We ran rev-vdW-DF2 on CHC/η2-CuAl(001) (Al/Cu-terminated, b < c < a setting) (1.23 nm² surface supercell) (remark: not checked against measurements; the surface itself rearranges) and found that its average formation energy per adsorbate with respect to CH4 and H2 gases, 4.1 adsorbates/nm² is 3.66 eV, its average formation energy per adsorbate with respect to CH4 and H2 gases, 5.7 adsorbates/nm² is 3.68 eV, its average formation energy per adsorbate with respect to CH4 and H2 gases, 8.1 adsorbates/nm² is 3.76 eV, its average formation energy per adsorbate with respect to CH4 and H2 gases, 9.7 adsorbates/nm² is 3.86 eV and its average formation energy per adsorbate with respect to CH4 and H2 gases, 10.6 adsorbates/nm² is 3.93 eV. When the Al(CH3) adlayer on the Al-terminated Ni2Al3(10-11) surface (1.21 nm² surface supercell) is calculated with RPBE//rev-vdW-DF2 (remark: not checked against measurements), the average formation energy per adsorbate at a coverage of 10.8 nm⁻², relative to bulk Al and gas-phase CH4 and H2 is 1.00 eV.